First-principles data

formula & symmetry & system & method & remark & result \\
\hline
reaction HCl* + O* → OH* + Cl* on Ni(111) & - & - & rev-vdW-DF2 & this method missed its lab check; the path may rise further; only an estimate, as no saddle converged; the top lies below the separated reactants or products & activation barrier from the separately adsorbed reactants -0.07 eV \\
silicon (Si) & - & Co$_\text{i}$–Zn$_\text{Si}$ center, total magnetic moment 0 μB for q = +1 and 1 μB for q = 0 & HSE06 + one-dimensional multiphonon theory & may be a broken-symmetry spin state; the spin is unsure; the carrier changes its orbital on the way; such values missed their lab check badly, and real capture can be far faster & direct multiphonon capture cross-section at 300 K (hole capture at charge 0) 2.3e-14 cm²; direct multiphonon capture cross-section at 150 K (hole capture at charge 0) 4.2e-14 cm²; direct multiphonon capture cross-section at 450 K (hole capture at charge 0) 1.5e-14 cm²; direct multiphonon capture coefficient at 300 K (hole capture at charge 0) 3.5e-07 cm³/s; activation energy of the capture cross-section near 300 K (hole capture at charge 0) -0.02 eV \\
gaseous Mg(tBu)2 & - & name: bis(tert-butyl)magnesium & G0W0@ωB97X-D3(BJ)//ωB97X-D3(BJ) & - & binding energy of occupied level 1 (counted from the highest, with levels of like energy grouped) 7.6 eV \\
cubic carbon (C) & Fd$\bar{3}$m & V substituting for C at the (111) coherent twin boundary, defect charge of +1 & r²SCAN & not checked against measurements; the charge may not stay on the guest; a lower structure may be missing & segregation energy (on the site nearest the fault plane, negative if bound) 0.121 eV; segregation energy (on the lowest site near the fault, negative if bound) -0.440 eV \\
short-circuited RuAl(110)/Hf$_{0.5}$Zr$_{0.5}$O$_{2}$(001)/RuAl(110) capacitor with a ferroelectric Pca2_1 film & - & 8 cation planes thick, ordered alloy, CsCl-type RuAl strained to fit the film, abrupt single-domain model, polarization counted from cubic fluorite, with 1 O added for each outermost cation at its top interface & RPBE on r²SCAN+rVV10 geometries & not checked against measurements; an electrode reconstructed; such voltages were far off in lab checks, mostly with the wrong sign & built-in voltage (top electron barrier minus bottom, at zero displacement field) -0.07 V \\
[Co(C$_{2}$H$_{8}$N$_{2}$)$_{2}$(H$_{2}$O)$_{2}$]³⁺(aq) & - & octahedral, singlet, ligand bound by 4 amine N; ligand, in any protonation state: ethylenediamine & ωB97M-V/SMD//B3LYP-D4 with no outer waters & - & lowest Wiberg bond order from Co to the ligand's amine N 0.40; highest Wiberg bond order from Co to the ligand's amine N 0.49; Wiberg bond order from Co to water 0.26 \\
gaseous HfCp2F & - & name: bis(cyclopentadienyl)fluorohafnium & binary-encounter-Bethe (BEB) theory on G0W0 levels//ωB97X-D3(BJ) & not checked against measurements & electron-impact ionization rate coefficient (Maxwellian electrons, kT = 2 eV) 2.2e-15 m³/s; electron-impact ionization rate coefficient (Maxwellian electrons, kT = 3 eV) 1.1e-14 m³/s; electron-impact ionization rate coefficient (Maxwellian electrons, kT = 5 eV) 5.3e-14 m³/s; electron-impact ionization rate coefficient (Maxwellian electrons, kT = 10 eV) 2.3e-13 m³/s \\
the aqueous cleavage of the Si-Si bond of Si(OH)3-SiF3 (a cluster model of silicon) by F⁻ & - & 3 further explicit waters, etchant at 1 mol/L, associative path & ωB97M-V/SMD//B3LYP-D4 & this method missed its lab check & Gibbs energy of the reactant complex relative to the separated reactants (25 °C) 4.8 kJ/mol; Gibbs energy of the first transition state relative to the separated reactants (Si-F forms, 25 °C) 22.7 kJ/mol; Gibbs energy of the first intermediate relative to the separated reactants (adduct, 25 °C) -17.3 kJ/mol; Gibbs energy of the second transition state relative to the separated reactants (Si-Si breaks, 25 °C) -0.5 kJ/mol; Gibbs energy of the second intermediate relative to the separated reactants (with the bond broken and a new group on the center, 25 °C) -35.8 kJ/mol; Gibbs energy of the third transition state relative to the separated reactants (Si-O forms and H transfer, 25 °C) -21.6 kJ/mol \\
hexagonal titanium diboride (TiB$_{2}$) & P6/mmm & Mn diffusion via vacancies, replacing titanium, with a titanium-site vacancy as its partner & optB86b-vdW on r²SCAN geometries & not checked against measurements; activation energies built on it missed their lab check & migration barrier (within the (001) plane) 5.48 eV; upper bound on the migration barrier (in all three dimensions) 8.65 eV; top of the highest hop in which the guest moves (above the lowest guest-vacancy pair) 3.67 eV \\
self-trapped holes (a peroxide at charge +2) in amorphous InGaZnO4 of low density (5.53 g/cm³) & - & atoms within a few Å of an O site at the top of the valence band, original bond lengths to Ga of 1.95 Å and to Zn of 1.97, 2.04 and 2.08 Å, E$_{F}$ at E$_{C}$, against the perfect film & DD-PBE0 & a learned potential made the glass; not checked against measurements, and a related check on crystals missed; a single hole may be bound too weakly; one site in one model; includes a lasting rearrangement of the glass; a lower form of another sort isn't counted & formation energy (charge +1) 2.64 eV \\
SiO$_{2}$(101)-supported Zn_3 (α-cristobalite phase, 2.4 –OSiMe3 and 2.4 –OH per nm² of surface) & - & lowest-lying isomer found, unreacted with the support & r²SCAN+rVV10 & this method missed its lab check; an atom lies within the surface; may include a change of the surface itself; includes the cost of raising sunken adatoms to the surface & energy to detach one atom as an isolated adatom 0.28 eV \\
supported Co_5 cluster on NH$_{2}$- and NH-covered β-Si$_{3}$N$_{4}$(10$\bar{1}$0) (4.5 and 4.5 per nm², respectively) & - & lowest-lying isomer found, unreacted with the support & rev-vdW-DF2 & the same calculation in r2SCAN+rVV10 missed its lab check; may include a change of the surface itself; rests on an intact structure that is metastable against reacting with the surface & binding energy per atom against isolated adatoms (positive if bound) 1.92 eV \\
clean AlN(10$\bar{1}$0) surface & - & ordered monolayer of the sulfonic acid C18H38O3S (R-SO3H → RSO3* + H*, R = octadecyl, H* on a surface anion), Γ = 2.59 molecules nm⁻², 2/cell & r²SCAN+rVV10 on rev-vdW-DF2 geometries & not checked against measurements & reaction energy per molecule (from the uncoated surface and the gas, negative if favourable) -6.58 eV \\
4H-silicon carbide & P6$_{3}$mc & Hg$_\text{Si}$ defect, polytype: 4H, defect charge: +1, total spin: 3/2, Si site: hexagonal, approx. defect point group: C3v & DD-PBE0 on HSE06 geometries & such values missed their lab check; not corrected for spin contamination; values under 150 MHz may be the supercell's & zero-field splitting D (spin-spin part only) 86 MHz; size of the zero-field splitting E (spin-spin part only) 0.00 MHz \\
P-doped β-Ga$_{2}$O$_{3}$ (C2/m, 1.67% of Ga sites substituted, 6.3×10²⁰ cm⁻³) & - & neutral impurity under periodic boundary conditions, site surrounded by 4 O, site-symmetry group m (C$_{s}$), cell held at the undoped r2SCAN lattice, without spin-orbit coupling & TASK on r²SCAN geometries & not checked against measurements & Fermi level above the conduction band edge 1.131 eV \\
Ni2Al3 & P-3m1 & Bi migration by the vacancy mechanism, on Al's site, paired with a vacancy of Al & r²SCAN & in the lowest pair an atom of Ni has filled the Al vacancy and left its own site empty & Bader charge of Bi (in the lowest state) -0.17 e; magnetic moment of Bi (in the lowest state) 0 μB; relaxation volume (in the lowest state) 1.2 Å³; shortest Bi-Ni distance (in the lowest state) 2.60 Å; shortest Bi-Al distance (in the lowest state) 2.87 Å \\